First-principles data

Task: estimate the r2SCAN+rVV10 result for charge-compensated Lu-doped tetragonal HfO2 (P42/nmc) with Lu on 6.25% of cation sites and vacancies on 1.56% of O sites (film constrained in plane to the (111) net of the polar phase, biaxially strained by +2%, own lowest-energy orientation, alloy modeled by one Hf30Lu2O63 SQS) (remark: the tetragonal cell is distorted, and is tetragonal only on average).
Answer: mean net Bader charge of Lu 2.24 e, mean net Bader charge of Hf 2.73 e and mean net Bader charge of O -1.37 e